Computed values

compound, system, theory, remark, ⁶⁹Ga isotropic hyperfine coupling [MHz], Ga-69 dipolar hyperfine constant A_dip (A∥ = A_iso + 2A_dip) [MHz]
wurtzite gallium mononitride, "boron-nitrogen pair (B_Ga–Nᵢ), charge 0, spin 1/2, about Cs symmetry, nucleus: Ga with 5 N at 1.98 to 2.17 Å, 2.17 Å from the atom with the most spin", PBEsol on HSE06 geometries, the isotropic part lacks core polarization, -25.2, -0.97